At the r2SCAN level, Cu2MnS2Se2Sn (No. 5) shows a 11 component of the elastic stiffness tensor in Voigt notation of 96.2 GPa, a 12 component of the elastic stiffness tensor in Voigt notation of 56.4 GPa, a 13 component of the elastic stiffness tensor in Voigt notation of 44.9 GPa, a 22 component of the elastic stiffness tensor in Voigt notation of 84.3 GPa, a 23 component of the elastic stiffness tensor in Voigt notation of 58.1 GPa and a 33 component of the elastic stiffness tensor in Voigt notation of 95.7 GPa.
At the r2SCAN+rVV10 level, Co2Te (No. 63) shows a 11 component of the elastic stiffness tensor in Voigt notation of 101 GPa, a 12 component of the elastic stiffness tensor in Voigt notation of 24.0 GPa, a 13 component of the elastic stiffness tensor in Voigt notation of 10.6 GPa, a 22 component of the elastic stiffness tensor in Voigt notation of 42.8 GPa, a 23 component of the elastic stiffness tensor in Voigt notation of 26.8 GPa and a 33 component of the elastic stiffness tensor in Voigt notation of 115 GPa.
At the r2SCAN level, PSc3Te (No. 11) shows a 11 component of the elastic stiffness tensor in Voigt notation of 133 GPa, a 12 component of the elastic stiffness tensor in Voigt notation of 63.1 GPa, a 13 component of the elastic stiffness tensor in Voigt notation of 52.2 GPa, a 22 component of the elastic stiffness tensor in Voigt notation of 141 GPa, a 23 component of the elastic stiffness tensor in Voigt notation of 48.7 GPa and a 33 component of the elastic stiffness tensor in Voigt notation of 120 GPa.
At the r2SCAN level, Ir3La4Ni (No. 25) shows a 11 component of the elastic stiffness tensor in Voigt notation of 121 GPa, a 12 component of the elastic stiffness tensor in Voigt notation of 70.6 GPa, a 13 component of the elastic stiffness tensor in Voigt notation of 58.1 GPa, a 22 component of the elastic stiffness tensor in Voigt notation of 106 GPa, a 23 component of the elastic stiffness tensor in Voigt notation of 71.0 GPa and a 33 component of the elastic stiffness tensor in Voigt notation of 97.1 GPa.
According to r2SCAN, CdP4 (P21/c) has a 46 component of the elastic stiffness tensor in Voigt notation of -1.9 GPa.
At the r2SCAN level, GeSi15 (P1) shows a 44 component of the elastic stiffness tensor in Voigt notation of 56.5 GPa, a 55 component of the elastic stiffness tensor in Voigt notation of 76.9 GPa, a 66 component of the elastic stiffness tensor in Voigt notation of 74.6 GPa, a 14 component of the elastic stiffness tensor in Voigt notation of -5.0 GPa, a 15 component of the elastic stiffness tensor in Voigt notation of -8.4 GPa and a 16 component of the elastic stiffness tensor in Voigt notation of -10.6 GPa.
According to r2SCAN, sodium tellurite (Na2TeO3) (No. 14) has a 46 component of the elastic stiffness tensor in Voigt notation of 0.5 GPa.
At the r2SCAN level, Ba2GaIn3 (No. 8) shows a 44 component of the elastic stiffness tensor in Voigt notation of 29.8 GPa, a 55 component of the elastic stiffness tensor in Voigt notation of 17.8 GPa, a 66 component of the elastic stiffness tensor in Voigt notation of 30.5 GPa, a 15 component of the elastic stiffness tensor in Voigt notation of 5.3 GPa, a 25 component of the elastic stiffness tensor in Voigt notation of -2.6 GPa and a 35 component of the elastic stiffness tensor in Voigt notation of 3.6 GPa.
According to r2SCAN, V2RhPd6 (C2/m) has a 46 component of the elastic stiffness tensor in Voigt notation of 3.7 GPa.
According to r2SCAN+rVV10, Au3NbSe2Te2 (No. 35) has a 44 component of the elastic stiffness tensor in Voigt notation of 16.2 GPa, a 55 component of the elastic stiffness tensor in Voigt notation of 12.5 GPa and a 66 component of the elastic stiffness tensor in Voigt notation of 23.0 GPa.
According to r2SCAN, Bi5Gd3O12 (No. 217) has a 11 component of the elastic stiffness tensor in Voigt notation of 133 GPa, a 12 component of the elastic stiffness tensor in Voigt notation of 33.1 GPa and a 44 component of the elastic stiffness tensor in Voigt notation of 35.0 GPa.
At the r2SCAN level, Al2Sc5Sn (No. 140) shows a 11 component of the elastic stiffness tensor in Voigt notation of 154 GPa, a 12 component of the elastic stiffness tensor in Voigt notation of 22.6 GPa, a 13 component of the elastic stiffness tensor in Voigt notation of 55.6 GPa, a 33 component of the elastic stiffness tensor in Voigt notation of 83.9 GPa, a 44 component of the elastic stiffness tensor in Voigt notation of 62.9 GPa and a 66 component of the elastic stiffness tensor in Voigt notation of 42.1 GPa.
According to r2SCAN+rVV10, brushite (CaHPO4·2H2O) has a 11 component of the elastic stiffness tensor in Voigt notation of 115 GPa, a 12 component of the elastic stiffness tensor in Voigt notation of 32.9 GPa, a 13 component of the elastic stiffness tensor in Voigt notation of 24.0 GPa, a 22 component of the elastic stiffness tensor in Voigt notation of 101 GPa, a 23 component of the elastic stiffness tensor in Voigt notation of 52.1 GPa and a 33 component of the elastic stiffness tensor in Voigt notation of 81.4 GPa.
At the r2SCAN level, Mg(IO3)2 (P21) shows a 46 component of the elastic stiffness tensor in Voigt notation of 0.4 GPa.
At the r2SCAN+rVV10 level, Cl6LiPa (No. 12) shows a 11 component of the elastic stiffness tensor in Voigt notation of 37.4 GPa, a 12 component of the elastic stiffness tensor in Voigt notation of 5.9 GPa, a 13 component of the elastic stiffness tensor in Voigt notation of 14.7 GPa, a 22 component of the elastic stiffness tensor in Voigt notation of 21.3 GPa, a 23 component of the elastic stiffness tensor in Voigt notation of 5.6 GPa and a 33 component of the elastic stiffness tensor in Voigt notation of 39.6 GPa.
According to r2SCAN, FePd2Se2 (No. 72) has a 11 component of the elastic stiffness tensor in Voigt notation of 136 GPa, a 12 component of the elastic stiffness tensor in Voigt notation of 63.6 GPa, a 13 component of the elastic stiffness tensor in Voigt notation of 69.8 GPa, a 22 component of the elastic stiffness tensor in Voigt notation of 116 GPa, a 23 component of the elastic stiffness tensor in Voigt notation of 82.8 GPa and a 33 component of the elastic stiffness tensor in Voigt notation of 178 GPa.
According to r2SCAN, MgAg4Zn2Ga2 (C2/m) has a 44 component of the elastic stiffness tensor in Voigt notation of 25.7 GPa, a 55 component of the elastic stiffness tensor in Voigt notation of 24.3 GPa, a 66 component of the elastic stiffness tensor in Voigt notation of 35.9 GPa, a 15 component of the elastic stiffness tensor in Voigt notation of -0.7 GPa, a 25 component of the elastic stiffness tensor in Voigt notation of -3.6 GPa and a 35 component of the elastic stiffness tensor in Voigt notation of -3.6 GPa.
According to r2SCAN+U+rVV10, C4H6FeO6 (No. 19) has a 11 component of the elastic stiffness tensor in Voigt notation of 79.0 GPa, a 12 component of the elastic stiffness tensor in Voigt notation of 30.5 GPa, a 13 component of the elastic stiffness tensor in Voigt notation of 24.0 GPa, a 22 component of the elastic stiffness tensor in Voigt notation of 48.4 GPa, a 23 component of the elastic stiffness tensor in Voigt notation of 28.8 GPa and a 33 component of the elastic stiffness tensor in Voigt notation of 42.7 GPa.
At the r2SCAN level, Ca2Co5Si4 (No. 69) shows a 11 component of the elastic stiffness tensor in Voigt notation of 235 GPa, a 12 component of the elastic stiffness tensor in Voigt notation of 51.5 GPa, a 13 component of the elastic stiffness tensor in Voigt notation of 86.3 GPa, a 22 component of the elastic stiffness tensor in Voigt notation of 166 GPa, a 23 component of the elastic stiffness tensor in Voigt notation of 98.1 GPa and a 33 component of the elastic stiffness tensor in Voigt notation of 226 GPa.
At the r2SCAN level, Sr6Mg2In (Fmmm) shows a 11 component of the elastic stiffness tensor in Voigt notation of 36.2 GPa, a 12 component of the elastic stiffness tensor in Voigt notation of 13.5 GPa, a 13 component of the elastic stiffness tensor in Voigt notation of 4.5 GPa, a 22 component of the elastic stiffness tensor in Voigt notation of 24.7 GPa, a 23 component of the elastic stiffness tensor in Voigt notation of 13.6 GPa and a 33 component of the elastic stiffness tensor in Voigt notation of 35.3 GPa.
According to r2SCAN, BaFe2OS2 (Pmmn) has a 44 component of the elastic stiffness tensor in Voigt notation of 25.5 GPa, a 55 component of the elastic stiffness tensor in Voigt notation of 32.1 GPa and a 66 component of the elastic stiffness tensor in Voigt notation of 34.3 GPa.
According to r2SCAN, AsFePt5 (No. 123) has a 11 component of the elastic stiffness tensor in Voigt notation of 298 GPa, a 12 component of the elastic stiffness tensor in Voigt notation of 186 GPa, a 13 component of the elastic stiffness tensor in Voigt notation of 180 GPa, a 33 component of the elastic stiffness tensor in Voigt notation of 274 GPa, a 44 component of the elastic stiffness tensor in Voigt notation of 81.9 GPa and a 66 component of the elastic stiffness tensor in Voigt notation of 118 GPa.
At the r2SCAN+rVV10 level, Ba6I3SbTe2 (No. 12) shows a 44 component of the elastic stiffness tensor in Voigt notation of 24.6 GPa, a 55 component of the elastic stiffness tensor in Voigt notation of 24.4 GPa, a 66 component of the elastic stiffness tensor in Voigt notation of 17.0 GPa, a 15 component of the elastic stiffness tensor in Voigt notation of -11.8 GPa, a 25 component of the elastic stiffness tensor in Voigt notation of 12.0 GPa and a 35 component of the elastic stiffness tensor in Voigt notation of 0.2 GPa.
At the r2SCAN level, beta-dicalcium silicate shows a 44 component of the elastic stiffness tensor in Voigt notation of 53.1 GPa, a 55 component of the elastic stiffness tensor in Voigt notation of 38.7 GPa, a 66 component of the elastic stiffness tensor in Voigt notation of 61.0 GPa, a 15 component of the elastic stiffness tensor in Voigt notation of 5.3 GPa, a 25 component of the elastic stiffness tensor in Voigt notation of -2.2 GPa and a 35 component of the elastic stiffness tensor in Voigt notation of 10.3 GPa.